DFT results

crystal  space group  case  functional  remark  result
Ra2CdSeO6  Fm-3m  on the lattice of Ra2ZnSeO6  PET-MAD-S 1.6 (machine-learned potential)  without LO-TO splitting  highest optical phonon frequency at Γ 681 cm^-1
hexagonal SrCaNI  P63mc  -  PET-MAD-S 1.6 (machine-learned potential)  -  bulk modulus K 49 GPa
orthorhombic Sr2CuPdAl6  Amm2  -  DFT (PBEsol)  -  DOS within ~0.4 eV of EF 0.419 states/eV per atom; highest Gamma-point phonon wavenumber of the calculated cell 317.8 cm^-1; alloy formation enthalpy from the I4mm parent compounds SrPdAl3 and SrCuAl3 -1.197 meV/atom
tetragonal Pb2AlTaO6  P4/mmm  -  MACE-MPA-0 (machine-learned potential)  -  enthalpy of formation -2.3 eV/atom
CoCrN2  P63mc  on the lattice of CoMoN2  DFT-LDA  -  DOS within ~0.2 eV of EF 1.299 states/eV per atom; spin polarization near EF -52.72 %; largest atomic spin magnetic moment 1.759 Bohr magnetons
ilmenite-type CaPbO3  R-3  -  DFT-LDA  doubtful  hole effective mass mh* harmonically averaged over directions 2.063 m_0
Cs2Bi2O5  P1  -  BEEF-vdW  -  V/N 25 Å^3/atom
monoclinic Sr2CrSbO6  C2/m  -  DFT (PBEsol)  -  net magnetic moment μ 0.3 μB/atom